According to r2SCAN+rVV10, MoPtSe4 (P-6m2) has a mean density of states in a window of roughly ±0.2 eV centred on EF of 0.540 states/eV per atom.

At the PET-MAD-S 1.6 (machine-learned potential) level, 2H-gold shows a lowest zone-center optical phonon frequency (negative if imaginary) of 39.14 cm^-1.

According to PBEsol, TiNbMo2 (Imm2) (under uniaxial strain of +1.6% in the [100] direction, other dimensions fixed) has a mean density of states in a window of roughly ±0.2 eV centred on EF of 0.876 states/eV per atom, a ⟨vF⟩ of 4.201 10⁵ m/s, an E_strained − E_unstrained of 3.604 meV atom⁻¹ and a longitudinal stress in uniaxial tension (+) or compression (−) of 5.056 GPa.

According to MACE-MPA-0 (machine-learned potential), ordered Cd0.5Zn0.5O (P3m1) has a lowest zone-center optical phonon frequency (negative if imaginary) of 67.36 cm^-1.

At the LDA level, Bi2CuSn (Pm) (lattice parameters set to In2CuSn values) shows a mean density of states in a window of roughly ±0.2 eV centred on EF of 0.514 states/eV per atom.

At the PET-OMAD-S (machine-learned potential) level, MgZn4O5 (R3m) (-2.25% biaxial strain in the (0001) plane) shows an E_strained − E_unstrained of 9.029 meV atom⁻¹ and an average in-plane stress (tensile positive) of -5.468 GPa.

At the PBEsol level, ordered SrZr0.5Ti0.5O3 (Amm2) shows an average volume per atom of 13 A^3/atom.

At the PET-OMat-S (machine-learned potential) level, CdHgZnTe3 (Cc) shows a speed of sound (shear waves, polycrystal) of 1.591 km s⁻¹ and an elastic-constant Debye temperature TD of 163.4 K.